According to ωB97M-V//ωB97X-D3(BJ), the gas-phase reaction Hf(CH3)2Cp2 + cyclo[CH2SiH2CH2SiH2] → Hf(CH2SiH2CH2SiH2(cyclo[CHCHCHCHCH]))(CH3)2Cp (second reactant: a molecular model of a carbosilane ring of two Si; surface modeled: a low-k organosilicate) (remark: not checked against measurements; another of the model's groups binds in the highest saddle, which may lie too low; part of the path wasn't followed, so the barrier may be higher) has an enthalpic barrier at 298 K from infinitely separated reactants along the singlet reaction path of 206.7 kJ/mol.
At the rev-vdW-DF2//PBE0-D3(BJ) level, the gas-phase reaction cyclo[C(CH3)(SiI3)CHCHCHCH] → cyclo[C(CH2)CHCHCHCH] + SiHI3 (remark: the same calculation in ωB97M-V missed its lab check on main-group barriers) shows a single-step activation enthalpy at 298 K of 279.8 kJ/mol.
At the CCSD(T)//PBE0-D3(BJ) level, the gas-phase reaction WHCl4 → WCl3 + HCl (remark: not checked against measurements; a large T1 diagnostic; the program warned about an electronic state; the products need a change of spin) shows a single-step enthalpy barrier at 298 K of 180.3 kJ/mol.
According to optB88-vdW//PBE0-D3(BJ), the gas-phase reaction Rh(EtCp)(chd) → Rh(cyclo[CH2CHCHCHCHCH]) + cyclo[C(CH2CH3)CHCH2CHCH] (chd: 1,3-cyclohexadiene) (remark: the same calculation in ωB97M-V missed its lab check on main-group barriers; the saddle lies below the separated products; a bond opens before this saddle, over an unknown barrier) has a single-step activation enthalpy at 298 K of 236.3 kJ/mol.